First-principles data

| formula | symmetry | method | result | measured |
|---|---|---|---|---|
| ordered TlBr0.5Cl0.5 | R-3m, rhombohedral | r2SCAN+rVV10 | theoretical density 6.40 g/cm^3; E_hull (compound itself excluded from the hull) 36 meV per atom; atomization energy per atom 2.92 eV per atom | - |
| CaBeB | Pmma, orthorhombic | r2SCAN+rVV10 | theoretical density 2.26 g/cm^3; atomization energy per atom 4.05 eV per atom; N(E_F) 0.395 per eV per atom | - |
| LiZn2Ga | Fm-3m, cubic | PBE | theoretical density 5.64 g/cm^3; E_hull (compound itself excluded from the hull) 34 meV per atom; atomization energy per atom 1.76 eV per atom; N(E_F) 0.24 per eV per atom | - |
| Li2CoAl2Si | P3m1, trigonal | r²SCAN | theoretical density 3.52 g/cm^3; atomization energy per atom 3.49 eV per atom; N(E_F) 0.22 per eV per atom | - |
| YPd3B | Pm-3m | r²SCAN | theoretical density 8.77 g/cm^3; E_hull (compound itself excluded from the hull) 146 meV per atom; N(E_F) 0.48 per eV per atom | - |
| Y7Mg3Ru4Cl2 | P4mm | r2SCAN+rVV10 | theoretical density 5.37 g/cm^3; E_hull (compound itself excluded from the hull) 46 meV per atom; atomization energy per atom 4.72 eV per atom; N(E_F) 0.55 per eV per atom | - |
| PdH | P63/mmc, hexagonal | r²SCAN | theoretical density 10.37 g/cm^3; E_hull (compound itself excluded from the hull) 50 meV per atom; atomization energy per atom 3.26 eV per atom; N(E_F) 0.25 per eV per atom | PdH (Fm-3m): cohesive energy 3.29 eV per atom |
| UBe16C9 | R-3m | r²SCAN | theoretical density 4.27 g/cm^3; E_hull (compound itself excluded from the hull) 21 meV per atom; atomization energy per atom 5.45 eV per atom; N(E_F) 0.05 per eV per atom | - |
| Mo2Si3 | I4/mmm | r2SCAN+rVV10 | theoretical density 6.78 g/cm^3; E_hull (compound itself excluded from the hull) 198 meV per atom; atomization energy per atom 5.57 eV per atom; N(E_F) 0.67 per eV per atom | - |
| Sr3GeN | Pnma, orthorhombic | r2SCAN+rVV10 | theoretical density 4.35 g/cm^3; E_hull (compound itself excluded from the hull) 21 meV per atom; atomization energy per atom 3.66 eV per atom; N(E_F) 0.22 per eV per atom | - |
| MgSb2O6 | P-31m, trigonal | r2SCAN+rVV10 | theoretical density 5.82 g/cm^3; atomization energy per atom 4.67 eV per atom | MgSb2O6 (bystromite, P42/mnm): density 5.7 g/cm³ |
| AgPO3 | P21/c, monoclinic | r2SCAN+rVV10 | theoretical density 4.83 g/cm^3; E_hull (compound itself excluded from the hull) 9 meV per atom; atomization energy per atom 4.78 eV per atom | - |
| K6Au2SiO4 | F-43m | r2SCAN+rVV10 | theoretical density 3.74 g/cm^3; E_hull (compound itself excluded from the hull) 263 meV per atom; atomization energy per atom 3.64 eV per atom | - |
| Ti2SbS | P63/mmc, hexagonal | r²SCAN | theoretical density 5.84 g/cm^3; atomization energy per atom 4.79 eV per atom; N(E_F) 0.54 per eV per atom | - |
| MgRuAl2 | P4/mmm, tetragonal | r²SCAN | theoretical density 4.85 g/cm^3; E_hull (compound itself excluded from the hull) 152 meV per atom; atomization energy per atom 4.22 eV per atom; N(E_F) 0.33 per eV per atom | - |
| post-perovskite NaMgF3 | - | r²SCAN | theoretical density 3.18 g/cm^3; E_hull (compound itself excluded from the hull) 28 meV per atom; atomization energy per atom 4.57 eV per atom | NaMgF3 (neighborite, Pnma): density 3.03 g/cm³ (measured specific gravity) |
| Pb3I4Br2 | R-3m, rhombohedral | rev-vdW-DF2 | theoretical density 5.93 g/cm^3; E_hull (compound itself excluded from the hull) 10 meV per atom | - |
| YPtP | P-6m2, hexagonal | r²SCAN | theoretical density 9.17 g/cm^3; E_hull (compound itself excluded from the hull) -73 meV per atom; N(E_F) 0.36 per eV per atom | - |
| K2B2P2O7 | P-3m1, trigonal | r2SCAN+rVV10 | theoretical density 2.91 g/cm^3; atomization energy per atom 5.44 eV per atom | - |
| K5H(CN2)2 | P4/ncc, tetragonal | r²SCAN | theoretical density 2.04 g/cm^3; E_hull (compound itself excluded from the hull) -4 meV per atom; atomization energy per atom 3.96 eV per atom | - |
| Ca2PtO4 | Cmmm, orthorhombic | r²SCAN | theoretical density 5.58 g/cm^3; E_hull (compound itself excluded from the hull) 6 meV per atom; atomization energy per atom 5.24 eV per atom | - |
| NaAsH2 | C2 | r2SCAN+rVV10 | theoretical density 2.60 g/cm^3; E_hull (compound itself excluded from the hull) 56 meV per atom; atomization energy per atom 2.42 eV per atom | - |
| Ba3YSb2O9 | P-3m1, trigonal | r²SCAN | theoretical density 6.52 g/cm^3; atomization energy per atom 5.43 eV per atom | - |
| NaTaO2 | P-6m2, hexagonal | r2SCAN+rVV10 | theoretical density 9.09 g/cm^3; E_hull (compound itself excluded from the hull) 14 meV per atom; atomization energy per atom 6.27 eV per atom | - |
| NbMo2Be | P42/mmc, tetragonal | r2SCAN+rVV10 | theoretical density 8.37 g/cm^3; E_hull (compound itself excluded from the hull) 261 meV per atom; atomization energy per atom 5.60 eV per atom; N(E_F) 0.98 per eV per atom | - |
| TiPN3 | Pmc21, orthorhombic | r²SCAN | theoretical density 3.35 g/cm^3; atomization energy per atom 5.49 eV per atom | - |
| FeGaN2 | I-42d, tetragonal | r²SCAN | theoretical density 5.63 g/cm^3; E_hull (compound itself excluded from the hull) 56 meV per atom; atomization energy per atom 4.61 eV per atom | - |
| Hg3Te2Br2 | I213 | r2SCAN+rVV10 | theoretical density 7.69 g/cm^3; E_hull (compound itself excluded from the hull) -57 meV per atom; atomization energy per atom 1.87 eV per atom | density 7.59 g/cm³ (cubic, calculated from X-ray cell) |
| ordered Mg0.5Zn0.5Se2C2N2 | P1, triclinic | r²SCAN | theoretical density 2.64 g/cm^3; E_hull (compound itself excluded from the hull) 352 meV per atom; atomization energy per atom 4.48 eV per atom | - |
| BiOI | I4/mmm, tetragonal | r2SCAN+rVV10 | theoretical density 7.17 g/cm^3; atomization energy per atom 3.36 eV per atom | BiOI (tetragonal, P4/nmm): density 7.92 g/cm³ (298 K) |
| NaGaO2 | R-3m, rhombohedral | r²SCAN | theoretical density 5.08 g/cm^3; E_hull (compound itself excluded from the hull) 16 meV per atom; atomization energy per atom 4.44 eV per atom | NaGaO2 (β-NaFeO2 type, Pna21): density 3.91 g/cm³ |
| Ra2GaPN4 | I-4, tetragonal | r²SCAN | theoretical density 8.06 g/cm^3; E_hull (compound itself excluded from the hull) 66 meV per atom; atomization energy per atom 4.31 eV per atom | - |